DFT results

HSE06 with spin–orbit coupling predicts that mobile holes (h⁺) in Ca2ScTaO6 (P2_1/c) has a Seebeck coefficient at 300 K (doping 1e+18 per cm³) of 645 μV/K, a Seebeck coefficient at 300 K (doping 1e+19 per cm³) of 448 μV/K, a Seebeck coefficient at 300 K (doping 1e+20 per cm³) of 265 μV/K and a Seebeck coefficient at 300 K (doping 1e+21 per cm³) of 135 μV/K.